- GeN [P2$_1$/m, monoclinic]: DFT (r2SCAN) formation energy -0.1 eV/atom
- SrCu$_2$RhN$_3$ [P4/nmm, tetragonal]: DFT (r2SCAN) formation energy -0.1 eV/atom
- Heusler Pd$_2$TiSn: r2SCAN+rVV10 formation energy -0.6 eV/atom
- CuNi$_2$CrO$_6$ [P2$_1$/m, monoclinic]: r2SCAN+U formation energy -1.3 eV/atom
- ZrMoBN [Cmcm, orthorhombic]: DFT (r2SCAN) formation energy -1.3 eV/atom
- Ca$_2$NiCoN$_2$ [P4$_2$/mcm, tetragonal]: DFT (r2SCAN) formation energy -0.7 eV/atom
- Bi2PdHfSe6 [P3]: r2SCAN+rVV10 formation energy -0.7 eV/atom
- Co6InN3 [Pmm2]: DFT (r2SCAN) formation energy 0.1 eV/atom
- LaSnTaO$_6$ [P2$_1$/c, monoclinic]: r2SCAN+rVV10 formation energy -3.0 eV/atom
- Cu$_3$PdSbSe$_5$ [P4mm, tetragonal]: r2SCAN+rVV10 formation energy 0.0 eV/atom
- U4Co3Ni [R3]: DFT (r2SCAN) formation energy -0.1 eV/atom
- ZnFe$_4$GaO$_8$ [R3m, rhombohedral]: r2SCAN+U formation energy -1.7 eV/atom
- Sr$_3$ZrO$_5$ [P1, triclinic]: DFT (r2SCAN) formation energy -3.3 eV/atom
- BiNi$_3$O$_6$ [C2, monoclinic]: r2SCAN+U+rVV10 formation energy -1.0 eV/atom
- LiAg$_2$VO$_4$ [C222$_1$, orthorhombic]: DFT (r2SCAN) formation energy -1.7 eV/atom
- RhOSe [Pnma]: r2SCAN+rVV10 formation energy -0.7 eV/atom